DFT results

the gas-phase dissociation AlH(NEtMe2)⁻ (in loosely held pieces) → Al(NEtMe2) + H⁻ by ωB97M-V//ωB97X-D3(BJ) (remark: not checked against measurements; more diffuse functions might bind the anion more; the ion is at best metastable; a dipole-bound anion wouldn't show in this basis) → dissociation energy (T = 0 K) 2.01 eV
gas-phase dissociation Si(NMe2)3⁺ → Si(NMe2)2 + NMe2⁺ by ωB97M-V//ωB97X-D3(BJ) (remark: not checked against measurements; a ground state's spin is unsure; the ion is taken intact, though it has a lower isomer) → dissociation energy (T = 0 K) 5.92 eV
the gas-phase dissociation C2H5⁻ → CH3 + CH2⁻, parent molecule: ethyl radical by ωB97M-V//ωB97X-D3(BJ) (remark: not checked against measurements; more diffuse functions might bind the anion more; the ion is at best metastable) → dissociation energy (T = 0 K) 3.38 eV
gas-phase dissociation MgCp(NHMe)⁻ → MgCp⁻ + NHMe by ωB97M-V//ωB97X-D3(BJ) (remark: not checked against measurements; the ion is at best metastable) → dissociation energy (T = 0 K) 2.08 eV
gas-phase dissociation Ti(OMe)3(SMe)⁺ → Ti(OMe)3⁺ + SMe by ωB97M-V//ωB97X-D3(BJ) (remark: not checked against measurements) → dissociation energy (T = 0 K) 1.70 eV
gas-phase dissociation SnH(OMe)2⁺ → Sn(OMe)2 + H⁺ by ωB97M-V//ωB97X-D3(BJ) (remark: not checked against measurements) → dissociation energy (T = 0 K) 7.01 eV
gas-phase dissociation SnMe2(vinyl)⁻ → SnMe2 + C2H3⁻ by ωB97M-V//ωB97X-D3(BJ) (remark: not checked against measurements) → dissociation energy (T = 0 K) 3.01 eV
unimolecular decomposition SbClBr⁻ → Br + SbCl⁻ in vacuum by ωB97M-V//ωB97X-D3(BJ) (remark: not checked against measurements; a ground state's spin is unsure) → dissociation energy (T = 0 K) 2.94 eV
unimolecular decomposition RuH2Cl⁻ → H + RuHCl⁻ in vacuum by ωB97M-V//ωB97X-D3(BJ) (remark: not checked against measurements) → dissociation energy (T = 0 K) 2.59 eV
loss of neutral NH2 from NiI(NH2)⁻ to form NiI⁻ in the gas phase by ωB97M-V//ωB97X-D3(BJ) (remark: not checked against measurements; a ground state's spin is unsure) → dissociation energy (T = 0 K) 3.66 eV
the gas-phase dissociation TaF5(PMe3)⁺ (in loosely held pieces) → TaF5⁺ + PMe3 by ωB97M-V//ωB97X-D3(BJ) (remark: not checked against measurements) → dissociation energy (T = 0 K) 5.87 eV
the gas-phase dissociation Mo(OMe)4⁻ → Mo(OMe)3 + OCH3⁻ by ωB97M-V//ωB97X-D3(BJ) (remark: not checked against measurements; a ground state's spin is unsure) → dissociation energy (T = 0 K) 2.56 eV
gas-phase dissociation TaCl4(NEt2)⁺ → TaCl4 + NEt2⁺ (rearranged) by ωB97M-V//ωB97X-D3(BJ) (remark: not checked against measurements; the ion is at best metastable) → dissociation energy (T = 0 K) -0.07 eV
gas-phase dissociation AsHEt⁻ → AsEt⁻ + H by ωB97M-V//ωB97X-D3(BJ) (remark: not checked against measurements) → dissociation energy (T = 0 K) 3.09 eV
gas-phase dissociation InMe2(SiCl3)⁺ → InMe(SiCl3) + CH3⁺ by ωB97M-V//ωB97X-D3(BJ) (remark: not checked against measurements) → dissociation energy (T = 0 K) 4.20 eV
Rh(O2CH)⁻(g) → Rh⁻(g) + O2CH(g) by ωB97M-V//ωB97X-D3(BJ) (remark: not checked against measurements; a ground state's spin is unsure; an atom's spin-orbit lowering may be too small) → dissociation energy (T = 0 K) 3.86 eV
the gas-phase dissociation Sn(O)H⁻ → SnH⁻ + O by ωB97M-V//ωB97X-D3(BJ) (remark: not checked against measurements) → dissociation energy (T = 0 K) 4.72 eV
gas-phase dissociation HNO3⁺ (in loosely held pieces) → HONO + O⁺, parent molecule: nitric acid by ωB97M-V//ωB97X-D3(BJ) (remark: not checked against measurements; unsure, as CCSD(T) disagrees) → dissociation energy (T = 0 K) 5.70 eV
loss of neutral CO from RuI2(CO)3⁻ to form RuI2(CO)2⁻ in the gas phase by ωB97M-V//ωB97X-D3(BJ) (remark: not checked against measurements) → dissociation energy (T = 0 K) 0.89 eV
gas-phase dissociation Al(C5Me5)Me⁺ → Al(C5Me5)⁺ + CH3 by ωB97M-V//ωB97X-D3(BJ) (remark: not checked against measurements) → dissociation energy (T = 0 K) 3.65 eV
unimolecular decomposition of the isolated, weakly bound CHFBrI⁻ complex to CHFI⁻ and atomic Br by ωB97M-V//ωB97X-D3(BJ) (remark: not checked against measurements) → dissociation energy (T = 0 K) 2.43 eV
the gas-phase dissociation NiCl2(OMe2)⁻ (in loosely held pieces) → NiCl2⁻ + Me2O by ωB97M-V//ωB97X-D3(BJ) (remark: not checked against measurements) → dissociation energy (T = 0 K) 0.24 eV
O⁻ formation from gas-phase NbO(NH2)3⁻ by neutral loss of Nb(NH2)3 by ωB97M-V//ωB97X-D3(BJ) (remark: not checked against measurements) → dissociation energy (T = 0 K) 6.47 eV
gas-phase dissociation InCl2(OSiMe3)⁻ → InCl2⁻ + OSiMe3 by ωB97M-V//ωB97X-D3(BJ) (remark: not checked against measurements) → dissociation energy (T = 0 K) 2.66 eV